Computed values

compound	space group	case	functional	remark	substitution energy [eV]
tetragonal Sc$_{2}$ZnGa	P4/mmm	In$_{\mathrm{Ga}}$, 1-in-8 replacement	SOGGA	doubtful: it includes the strain energy of another functional's geometry	0.48
tetragonal Sc$_{2}$IrO$_{6}$	P4$_{2}$/mnm	Sr$_{\mathrm{Sc}}$, 1-in-8 replacement	r2SCAN+SOC	doubtful: it includes the strain energy of another functional's geometry	4.42
rhombohedral Li$_{2}$CaMgCl$_{6}$	R3	Sb$_{\mathrm{Mg}}$, 1-in-4 replacement	PET-OMat-S (machine-learned potential)	-	4.87
monoclinic CaGaAlS$_{4}$	C2/c	Zn$_{\mathrm{Ga}}$, 1-in-6 replacement	DFT (LDA)	doubtful: it includes the strain energy of another functional's geometry	0.98